BaCuBSe3 (space group C2/m) | DFT (r2SCAN) | volume: 25.1 Å³/atom
Mg4Hg6Te5S3Se2 (space group C2) | hybrid DFT (HSE06) | volume: 30.1 Å³/atom